Computed values

Calculations on Fe3Pt6Mn2Ni (C2/m) with HISS (remark: not the ground state; doubtful: the cell isn't fully relaxed) yield a computed energy gap of 0.0 eV.
Calculations on CaCu2SiP (I4mm) with DFT (r2SCAN) yield a formation enthalpy of -0.6 eV/atom.
Calculations on Fe2Co3 (I4/mmm) with PBEsol+DMFT yield a largest paramagnetic-state d-shell local moment at long times of 2.236 μ_B and a largest equal-time local magnetic moment of any d shell of 2.574 μ_B.
Calculations on cubic rubidium tantalate with DFT-LDA yield a computed energy gap of 2.0 eV.
Calculations on potassium lead hafnium telluride (K2PbHfTe4) (P2/m) (at 2 gigapascals) with DFT (r2SCAN) yield a softest optical mode frequency at q = 0 (negative if unstable) of 39.05 1/cm.
With DFT (PBEsol), we obtain for silver titanium telluride (Ag4TiTe4) (I-42m) a compression modulus of 48 GPa.
Calculations on intermetallic ScTi (P-6m2) (superlattice with a 1 + 1 repeat) with DFT (r2SCAN) yield a formation enthalpy of 0.1 eV/atom.
Calculations on ZrTa2PdZn2 (I4mm) with DFT (PBEsol) yield a computed energy gap of 0.0 eV.
With DFT (r2SCAN), we obtain for In5PAs2Sb2 (Imm2) a largest In–ligand distance in the first coordination shell of 2.828 Å.
Calculations on La6P2Se3S (C2) with DFT-LDA (remark: doubtful: it includes the strain energy of another functional's geometry) yield a formation enthalpy of -2.0 eV/atom.
With DFT (r2SCAN), we obtain for intermetallic ZrScRh10 (C2/m) (under uniaxial strain of -1.5% in the [100] direction) (remark: without LO-TO splitting) a highest phonon wavenumber at q = 0 (without LO–TO splitting) of 251 1/cm.
Calculations on Zn4SSeTe2 (Cm) (uniaxial strain ∥ [010]: +3%, transverse dimensions constant) with PET-OMat-S (machine-learned potential) (remark: without LO-TO splitting) yield a highest phonon wavenumber at q = 0 (without LO–TO splitting) of 268 1/cm.